DFT results

With r2SCAN+rVV10, we obtain for CuCdGaS3 in Cm, monoclinic a crystal density of 4.64 g/cm^3, a signed distance to the hull of all other phases (positive above) of 27 meV atom⁻¹ and a cohesive energy E_c of 3.66 eV per atom.